Computed values

K2ZnSi in Cmcm / r²SCAN / formation energy per atom -0.1 eV per atom
IrO2 in P-3m1 / r²SCAN+rVV10 / formation energy per atom -0.7 eV per atom; vs experimental value: IrO2 (P42/mnm): formation enthalpy = -241.5 kJ/mol, or -0.8343 eV/atom (298 K)
LiCu2VO4 in I-42m / r²SCAN+U+rVV10 / formation energy per atom -1.7 eV per atom
FeMoF6 in P2/m, no. 10 / r²SCAN+U / formation energy per atom -2.7 eV per atom